Calculated properties

Formula & Space group & Case & Method & Result \\
\hline
Ga2PAs & P3m1 & - & DFT-r2SCAN & ρ 4.747 g/cm^3; mean nearest-neighbour (NN) spacing 2.392 Å; lattice parameter a 3.917 Å; cell parameter along the c axis 12.92 Å; average Ga-site bond length (4 nearest neighbors) 2.407 Å \\
Sr4MgZn3 & I41/amd & - & DFT-r2SCAN & ρ 3.835 g/cm^3; mean nearest-neighbour (NN) spacing 3.387 Å; lattice parameter a 7.929 Å; cell parameter along the c axis 15.73 Å \\
IrRuZnGa & F-43m & -2% biaxial strain in the (110) plane & DFT-r2SCAN & ρ 13.42 g/cm^3; mean nearest-neighbour (NN) spacing 2.549 Å; minimum distance from Ga to its nearest neighbors 2.547 Å; longest center-to-vertex distance in the Ga coordination polyhedron 2.619 Å; strain perpendicular to the (110) plane 1.700 % \\
Sn3TaTeSe7 & Pm & - & rVV10 & ρ 6.114 g/cm^3; mean nearest-neighbour (NN) spacing 2.720 Å; lattice parameter a 6.162 Å; b-axis lattice constant 3.841 Å; cell parameter along the c axis 13.97 Å; β (conventional cell) 90.33 ° \\
Na2Ni3O4 & Immm & - & DFT-r2SCAN & ρ 5.199 g/cm^3; mean nearest-neighbour (NN) spacing 1.976 Å; lattice parameter a 2.821 Å; b-axis lattice constant 5.143 Å; cell parameter along the c axis 12.60 Å; average Ni-site bond length (4 nearest neighbors) 1.894 Å \\
LuMg2SbO6 & C2/m & - & DFT-r2SCAN & ρ 6.228 g/cm^3; mean nearest-neighbour (NN) spacing 1.998 Å; lattice parameter a 9.463 Å; b-axis lattice constant 5.665 Å; cell parameter along the c axis 5.260 Å; β (conventional cell) 123.4 ° \\
Hg7S5SeTe & R3m & - & DFT-r2SCAN & ρ 7.524 g/cm^3; mean nearest-neighbour (NN) spacing 2.595 Å; lattice parameter a 4.283 Å; cell parameter along the c axis 73.81 Å; average Hg-site bond length (4 nearest neighbors) 2.631 Å \\
Ga6InN4As3 & R3m & - & DFT-r2SCAN & ρ 5.845 g/cm^3; mean nearest-neighbour (NN) spacing 2.069 Å; lattice parameter a 3.582 Å; cell parameter along the c axis 62.43 Å; average N-site bond length (4 nearest neighbors) 2.097 Å \\
V5CoPb2 & P-4m2 & - & DFT-r2SCAN & ρ 9.963 g/cm^3; mean nearest-neighbour (NN) spacing 2.515 Å; lattice parameter a 4.927 Å; cell parameter along the c axis 4.998 Å; average Pb-site bond length (12 nearest neighbors) 2.773 Å \\
Zn4CaBaAs4 & Cmmm & - & DFT-r2SCAN & ρ 5.589 g/cm^3; mean nearest-neighbour (NN) spacing 2.715 Å; lattice parameter a 5.739 Å; b-axis lattice constant 13.46 Å; cell parameter along the c axis 5.682 Å; average Zn-site bond length (8 nearest neighbors) 2.705 Å \\
ZnCu2MgO4 & C2 & - & DFT-r2SCAN & ρ 5.361 g/cm^3; mean nearest-neighbour (NN) spacing 1.967 Å; lattice parameter a 7.431 Å; b-axis lattice constant 11.42 Å; cell parameter along the c axis 5.532 Å; β (conventional cell) 132.2 ° \\
Rb2CsRuF6 & Fm-3m & - & DFT-r2SCAN & ρ 4.076 g/cm^3; mean nearest-neighbour (NN) spacing 2.344 Å; lattice parameter a 9.456 Å; average Cs-site bond length (6 nearest neighbors) 2.730 Å \\
Sn5AuSc & P4/mmm & - & DFT-r2SCAN & ρ 7.878 g/cm^3; mean nearest-neighbour (NN) spacing 3.003 Å; lattice parameter a 4.364 Å; cell parameter along the c axis 9.245 Å; Sn-site bond distance averaged over the first neighbor shell 3.272 Å \\
CoWGe & Pnma & - & DFT-r2SCAN & ρ 13.21 g/cm^3; mean nearest-neighbour (NN) spacing 2.396 Å; lattice parameter a 6.185 Å; b-axis lattice constant 3.626 Å; cell parameter along the c axis 7.071 Å; average W-site bond length (11 nearest neighbors) 2.740 Å \\
TiMo2SSe5 & P3m1 & - & r2SCAN+rVV10 & ρ 5.992 g/cm^3; mean nearest-neighbour (NN) spacing 2.516 Å; lattice parameter a 3.389 Å; cell parameter along the c axis 18.57 Å; average Mo-site bond length (6 nearest neighbors) 2.526 Å \\
Sc4CaBaO8 & F-43m & - & DFT-HSE06 & ρ 4.043 g/cm^3; mean nearest-neighbour (NN) spacing 2.165 Å; lattice parameter a 9.272 Å; average Ca-site bond length (4 nearest neighbors) 2.268 Å \\